CuGe2P3 (Imm2) by GGA-PBEsol => minimum optical phonon frequency ω_min at the Γ point (imaginary modes negative) 79.13 1/cm
Sr2Ir4InGe3 (P-4m2), neutral Ir vacancy (site 2 of 3), 30-atom cell, from the pure elements by BEEF-vdW (remark: doubtful: it includes the strain energy of another functional's geometry) => E_f 1.14 eV
K2SiP2 (Ibam, orthorhombic), point defect Al_Si, 1 of 6 replaced by HSE (remark: doubtful: the k-mesh, or the interpolation on it, may be too coarse) => calculated largest gap near EF 1.933 eV
TiNi2Cu (P4/mmm, tetragonal) by r²SCAN => density of states within about 0.2 eV of the Fermi energy 0.353 states/eV per atom, average Fermi velocity 4.670 10⁵ m/s
Th4PNAs2O2 (Pm) by GGA-PBEsol => orientationally averaged effective hole mass (harmonic average) 0.799 mₑ, maximum zone-centre vibrational frequency of the computational cell 470.6 1/cm
RuPd3Ni2 (P2/m, monoclinic) by GGA-PBEsol (remark: doubtful: it relaxed to a cell whose proportions differ from the given one's by over 8%) => elastic Debye temperature θD 403.2 K
(110) Mo3Cr4 surface (I4/mmm, tetragonal), film thickness 10.5 Å by GGA-PBEsol => density of states within about 0.2 eV of the Fermi energy 0.888 states/eV per atom
Ba3Au (R-3m, rhombohedral) by DFT-LDA (remark: without LO-TO splitting) => highest phonon wavenumber at q = 0 (without LO–TO splitting) 119 1/cm
A15 Mo3Si, point defect Sr_Mo, 1 of 24 replaced by WC => density of states within about 0.4 eV of the Fermi energy 0.514 states/eV per atom
TaWMo2S8 (Pm, monoclinic), point defect Mo_S× (site 5 of 8), 24-atom host supercell by r2SCAN+rVV10 => average nearest-neighbor outward relaxation at the defect site -0.129 Å, largest host-atom relaxation distance 0.406 Å
Sn2Se3 (P-3m1), sheet, 1 layer by optB88-vdW => formation energy per atom -0.29 eV atom⁻¹
NbTi5Si6 (Immm, orthorhombic) by SOGGA => density of states within about 0.4 eV of the Fermi energy 0.609 states/eV per atom
InGa2AlP4 (P3m1), Sn substituting for In, 1 in 4 by r2SCAN+SOC => energy of substitution 1.50 eV
ZnRe2O8 (P-3m1), sheet, 1 layer by r2SCAN+D3(BJ) => cleavage energy Ecl 0.42 J m-2
(100) Ca2Pd2Ga surface (C2/c, monoclinic), film thickness 19.1 Å by BEEF-vdW => work function Φ 3.31 eV
Ge7Si2C3 (Cm, monoclinic), point defect V_C× (site 2 of 3), 36-atom host supercell by HSE => density of states within about 0.4 eV of the Fermi energy 0.128 states/eV per atom